DFT-PBE gives PbZr2SiO8 [I-4m2] (remark: doubtful: it includes the strain energy of another functional's geometry) a mixing energy relative to ZrSiO4 and ZrPbO4 in the I41/amd structure of 55.42 meV per atom.